Simulation summary

Compound, Space group, Theory, Electron effective mass m* [mₑ]
GeSi5N8, "I-4, no. 82", PW91, 0.70